AgCa [Cmcm], substitutional Ga impurity at the Ag site, sublattice concentration 1/12 by r²SCAN (remark: doubtful: it includes the strain energy of another functional's geometry) → ΔE$_{sub}$ -0.24 eV
AlW$_{2}$Si$_{3}$ [P4mm], substitutional Ge impurity at the Si site (next to 4 Al, 1 Si and 5 W), sublattice concentration 1/12 by PBEsol (remark: doubtful: it includes the strain energy of another functional's geometry) → ΔE$_{sub}$ 0.54 eV
Al$_{6}$GaP$_{7}$ [Cm], substitutional Hg impurity at the Al site (site 3 of 6), sublattice concentration 1/18 by LDA (remark: doubtful: it includes the strain energy of another functional's geometry) → ΔE$_{sub}$ 1.86 eV
Al$_{3}$CuNiPt [R3m], substitutional Au impurity at the Ni site, sublattice concentration 1/4 by MACE-MPA-0 (machine-learned potential) → ΔE$_{sub}$ -0.25 eV
FeRuBi$_{2}$O$_{6}$ [R3], substitutional Pt impurity at the Ru site, sublattice concentration 1/4 by r²SCAN (remark: not the ground state; doubtful: it includes the strain energy of another functional's geometry) → ΔE$_{sub}$ 1.35 eV
ZnCdMg$_{2}$O$_{4}$ [P4/mmm], substitutional Na impurity at the Mg site, sublattice concentration 1/8 by PET-OMat-S (machine-learned potential) → ΔE$_{sub}$ 2.32 eV
TiSi$_{4}$C$_{5}$ [R3m], substitutional N impurity at the C site (site 2 of 5), sublattice concentration 1/20 by PBE → ΔE$_{sub}$ -0.91 eV
CSi$_{7}$ [Amm2], substitutional P impurity at the C site, sublattice concentration 1/4 by PET-OMat-S (machine-learned potential) → ΔE$_{sub}$ -1.85 eV
δ-AuSn [P63/mmc], Sb substituting for Sn, 1 in 16 by MACE-MPA-0 (machine-learned potential) → ΔE$_{sub}$ 0.21 eV
PdPtGeSi [P2$_{1}$/m], substitutional Sb impurity at the Ge site, sublattice concentration 1/8 by PBE (remark: doubtful: it includes the strain energy of another functional's geometry) → ΔE$_{sub}$ 0.80 eV
SnTiS$_{2}$Te$_{2}$ [P3m1], substitutional Ga impurity at the Sn site, sublattice concentration 1/4 by r2SCAN+D3(BJ) → ΔE$_{sub}$ -0.50 eV
WNb$_{4}$CN$_{4}$ [P3m1], substitutional F impurity at the C site, sublattice concentration 1/4 by r2SCAN+SOC (remark: doubtful: it includes the strain energy of another functional's geometry) → ΔE$_{sub}$ -1.08 eV